{"compound": "Mo(110) (clean surface)", "system": "ordered monolayer of the thiol C6H6S (R-SH → RS* + ½ H2, R = phenyl), 4.09 molecules/nm², 2 per cell", "method": "rev-vdW-DF2", "average number of bonds anchoring the adsorbate to the surface [per molecule]": 3, "average S–Mo bond length (molecule–surface) [angstrom]": 2.44}